β-Si3N4(0001) with NH2 and NH coverages of 6.0 and 6.0 nm⁻², band of the free N-H stretch of hydrogen-bonded NH2 bonded to Hf and Si (one mode per cell) at the reacting site after the step N-HfCl2(NH2)* + NH3 → N-HfCl(NH2)2* + HCl (earlier: HfCl4 binds at N-H and loses Cl as HCl, then NH3 replaces the grafted group's Cl with NH2, releasing HCl), 1.5 nm² surface cell by r²SCAN+rVV10 (remark: such values missed their lab check in r2SCAN+rVV10; the product may have lower forms; rough for a hydrogen-bonded group) → anharmonicity-corrected wavenumber (Morse model) 3302 cm-1
InGaZnO4 (amorphous, surface OH: 6.9 nm⁻²), band of the O-H stretch of hydrogen-bonded OH bonded to Ga and In (one mode per cell) at the reacting site before the step O-H* + HfCl4 → O-HfCl3* + HCl, 1.2 nm² surface cell by r²SCAN+rVV10 (remark: such values missed their lab check in r2SCAN+rVV10; one small patch, and a learned potential made the glass; rough for a hydrogen-bonded group) → anharmonicity-corrected wavenumber (Morse model) 3111 cm-1
amorphous SiO2 with 4.1 OH per nm², band of the O-H stretch of hydrogen-bonded OH bonded to Si (the 2nd highest in wavenumber of 3 such; one mode per cell) at the reacting site after the step O-H* + SiMe3(OEt) → O-SiMe2(OEt)* + CH4, 1.5 nm² cell by r²SCAN+rVV10 (remark: such values missed their lab check in r2SCAN+rVV10; one small patch, and a learned potential made the glass; the product may have lower forms; rough for a hydrogen-bonded group) → anharmonicity-corrected wavenumber (Morse model) 3127 cm-1